First-principles data

| compound | system | functional | remark | transition level above valence band of amorphous InGa3Zn2O8 (+2/+1) [eV] |
|---|---|---|---|---|
| a-Al2O3/a-InGa3Zn2O8 interface with a nearby oxygen vacancy | distance to interface 1 = 0.3 Å, in a-InGa3Zn2O8, nearest neighbors 1 × Al, 1 × Ga, 1 × Zn | TASK | one site in one model; a metastable level in HSE06; the glass itself may hold the carrier; includes a wider rearrangement of the stack; not converged with the cell's size; a lower structure may be missing; the same calculation in HSE06 missed its lab check | 2.38 |